Calculated properties

[r2SCAN meta-GGA] CoOsF₆ (R-3): lattice constant a = 5.045 Å, lattice constant c = 13.75 Å, density = 5.968 g/cm³, mean distance to the nearest neighbour = 1.959 Å, shortest distance between two atoms = 1.951 Å
[r2SCAN meta-GGA] K₃Zn₂F₇ (I4/mmm), rubidium substitutional on potassium (12-fold site), 1 out of 6: lattice constant a = 4.068 Å, lattice constant c = 21.18 Å, mean distance from the doped site to its 12 nearest neighbours = 2.888 Å, change in volume per atom = 1.106 %
[r2SCAN meta-GGA] Al₃NP₂ (Imm2), germanium substitutional on nitrogen, 1 out of 9: lattice constant a = 3.643 Å, lattice constant b = 11.00 Å, lattice constant c = 5.090 Å, mean distance from the doped site to its 4 nearest neighbours = 2.381 Å, change in volume per atom = 2.958 %
[r2SCAN meta-GGA] Ti5Ni6Al (Immm): lattice constant a = 4.066 Å, lattice constant b = 6.385 Å, lattice constant c = 12.05 Å, density = 6.566 g/cm³, mean distance to the nearest neighbour = 2.519 Å, mean distance from Ni to its 13 nearest neighbours = 2.690 Å